Crystal	Space group	System	Functional	Remark	Surface energy [J/m2]
MgLa3Al (0 0 1)	Cmcm	film 8.2 angstroms in thickness	BLYP	doubtful: it includes the strain energy of another functional's geometry	0.59
SrHOI (1 1 0)	Pnma	film 9.2 angstroms in thickness	MACE-MPA-0 (machine-learned potential)	-	0.35
NiWP2 (10-10)	P6_3/mmc	film 8.6 angstroms in thickness	PET-OMat-S (machine-learned potential)	-	1.50
In2MnTeO8 (1 0 0)	Cmmm	film 9.9 angstroms in thickness	r2SCAN+rVV10	-	2.04
Co2Pd6Ni (1 0 0)	Fmmm	film 3.8 angstroms in thickness	MACE-MPA-0 (machine-learned potential)	-	1.65
NbW2Mo8 (1 0 0)	C2/m	film 16.8 angstroms in thickness	HSE06	doubtful: it includes the strain energy of another functional's geometry	3.88
ordered Pb2CdSe2.5Te0.5 (10-10)	P-3m1	film 3.7 angstroms in thickness	PET-OMAD-S (machine-learned potential)	-	0.41
Ag2NiGaF8 (0 1 0)	Cmmm	film 11.1 angstroms in thickness	r2SCAN	-	0.19
NiSnSb (0001)	R-3m	film 7.0 angstroms in thickness	r2SCAN+rVV10	doubtful: it includes the strain energy of another functional's geometry	0.56
Ba2AgSi (11-20)	R3m	film 4.6 angstroms in thickness	PBEsol	-	0.56
TiIrCuAl	F-43m	(110) surface, 6.4 Å film	r2SCAN	-	1.91
Ti2W2CN	I-4m2	(100) surface, 8.4 Å film	r2SCAN+SOC	doubtful: it includes the strain energy of another functional's geometry	2.21
Ba2In (0 1 0)	Pnma	film 5.8 angstroms in thickness	PET-OMat-S (machine-learned potential)	-	0.20
ScPd2Pb (1 1 0)	Fm-3m	film 9.3 angstroms in thickness	WC	doubtful: it includes the strain energy of another functional's geometry	1.09
MoNi8 (1 0 0)	I4/mmm	film 3.7 angstroms in thickness	AM05	doubtful: it includes the strain energy of another functional's geometry	3.03
La2PtAs (0 0 1)	Cmcm	film 8.7 angstroms in thickness	WC	doubtful: it includes the strain energy of another functional's geometry	1.26
HfSb2	I4/mcm	(101) surface, 11.3 Å film	r2SCAN	-	1.02
LaIrAl2 (11-20)	R3m	film 6.5 angstroms in thickness	HISS+SOC	doubtful: it includes the strain energy of another functional's geometry	1.44
CdInPSe	R3m	(11-20) surface, 8.4 Å film	HSE06	-	0.47
Sc2NiIn2Sn4 (1 0 0)	Cmmm	film 4.2 angstroms in thickness	LDA	doubtful: it includes the strain energy of another functional's geometry	1.12
CaB2C2 (1 0 0)	I4/mcm	film 8.0 angstroms in thickness	HSE06	-	2.44
ScPt2Zn2Ga2 (0001)	R-3m	film 6.9 angstroms in thickness	r2SCAN	-	1.26
MoNiCu (11-20)	P-6m2	film 8.2 angstroms in thickness	HISS	doubtful: it includes the strain energy of another functional's geometry	2.70
Sr2IrN2	I4/mmm	(001) surface, 6.2 Å film	PBEsol	-	0.77